Crystal & Space group & System & observed & Functional & Remark & Result \\
\hline
Tl$_{2}$ScYTe$_{4}$ & P2/m, monoclinic & - & - & revM06 & - & theoretical widest gap near the Fermi level 2.248 eV; theoretical gap between filled and empty levels 2.248 eV \\
TaSr$_{2}$NO$_{3}$ & Cmcm, orthorhombic & - & - & DD-r²SCANH & - & theoretical widest gap near the Fermi level 2.606 eV; theoretical gap between filled and empty levels 2.606 eV \\
Pd$_{3}$HfTe$_{7}$Se & P3m1, trigonal & S incorporated on the Te sublattice (STe) (site 2 of 7), substituted fraction x = 1/21 & - & optB88-vdW & doubtful: it includes the strain energy of another functional's geometry & substitution energy -0.2 eV \\
HfTiSi4 & F222 & - & - & PBEsol & - & lowest optical phonon at the zone centre (negative if imaginary) 159.7 cm⁻¹ \\
Au$_{6}$La$_{5}$Sr(010) surface & Cmmm, orthorhombic & slab thickness = 7.9 Å & - & r²SCAN & - & density of states within about 0.2 eV of the Fermi level 0.885 states/eV per atom \\
Au$_{7}$Pd$_{5}$ & - & (100)-cut slab, film thickness ca. 13 Å, Miller–Bravais indices {10-12} in the hexagonal parent, Ni substitution at the outermost Au positions & - & PBEsol & - & magnetic moment 0.1 μB per atom \\
RuTiP & P31m, trigonal & S incorporated on the P sublattice (SP) (next to 6 Ru and 3 Ti), substituted fraction x = 1/9 & - & MACE-MPA-0 (machine-learned potential) & - & substitution energy 1.1 eV \\
ordered Sn$_{0.5}$Ge$_{0.5}$Se$_{2}$ & P2$_{1}$/m, monoclinic & two-dimensional crystal, 2 monolayers & - & HSE06+D3 & - & electron affinity 5.4 eV \\
Al$_{3}$Cu$_{2}$Ru(110) surface & P4/mmm, tetragonal & slab thickness = 12.8 Å & - & r²SCAN & - & surface energy 1.6 J/m² \\
PtHfSi(010) surface & P2$_{1}$/m, monoclinic & slab thickness = 5.8 Å & - & PET-OMat-S (machine-learned potential) & - & surface energy 2.1 J/m² \\
In$_{2}$CuAu$_{8}$ & Immm, orthorhombic & neutral In antisite on the Au site (InAu) (12-fold site), 33-site supercell, all Δμ = 0 relative to the elemental phases & - & PBEsol & - & formation energy -0.2 eV \\
Sr2InAs2 & Cmc21 & (100) surface, 8.6 Å film & - & HSE06 & doubtful: this k-mesh is coarse for a metal & electron affinity 3.1 eV \\
VMoSe$_{4}$ & Pmma, orthorhombic & - & - & HSE03 & - & largest spin moment on one atom 1.355 μB \\
CdLu & - & (110)-cut slab, roughly 13 angstroms thick & - & WC & - & work function 3.4 eV \\
MoLa$_{2}$O$_{5}$ & I4/m, tetragonal & Nb incorporated on the Mo sublattice (NbMo), substituted fraction x = 1/4 & - & HSE06 & doubtful: the run may have ended in a false, metastable or unconverged electronic or spin state & net spin moment of the cell 3 μB; largest spin moment on one atom 0.393 μB \\
ZnPd$_{2}$CoSc$_{4}$ & R$\bar{3}$m, rhombohedral & neutral vacancy on the Sc sublattice (VSc) (next to 3 Co, 4 Pd, 6 Sc and 1 Zn), 32-atom simulation cell & - & BEEF-vdW & - & density of states within about 0.4 eV of the Fermi level 0.687 states/eV per atom \\
PdPt$_{6}$CaSr$_{2}$B$_{2}$ & C2/m, monoclinic & - & - & HSEsol & - & density of states within about 0.4 eV of the Fermi level 0.175 states/eV per atom \\
Co$_{4}$Nb$_{4}$SiGe$_{3}$ & P$\bar{4}$3m, cubic & - & - & HSE06 & - & theoretical band gap 1.7 eV \\
CdIn4Sb4S & Cm & Te substituting for Sb (site 4 of 4), 1 in 12 & - & rev-vdW-DF2 & doubtful: it includes the strain energy of another functional's geometry & substitution energy -0.2 eV \\
α-cristobalite germanium oxide & - & neutral vacancy on the Ge sublattice (VGe), 24-atom host supercell, Ge-rich regime & - & r²SCAN & - & formation energy 11.8 eV \\
AgAlTe2 & I-42d & - & band gap = 2.27 eV & r²SCAN+D3(BJ)-ATM & - & theoretical widest gap near the Fermi level 1.753 eV; theoretical gap between filled and empty levels 1.753 eV \\
Ga$_{2}$Au$_{4}$Ag$_{4}$Sb & C2/m, monoclinic & - & - & r²SCAN & doubtful: the cell and its end members may not have kept one structure & energy of mixing from Au8Ga2Sb and Ag8Ga2Sb in the C2/m structure -35.93 meV/atom \\
GaMnGe & P4/nmm, tetragonal & - & ordered moment = 1.66 μB (Cu2Sb type, for Mn, M(I) site) & HSE06 & - & density of states within about 0.4 eV of the Fermi level 0.287 states/eV per atom; spin polarisation near the Fermi level -18.02 %; largest spin moment on one atom 3.826 μB \\
Pd$_{8}$PtFeMn$_{2}$ & Cm, monoclinic & - & - & r²SCAN+rVV10 & doubtful: it includes the strain energy of another functional's geometry & formation energy -0.3 eV per atom \\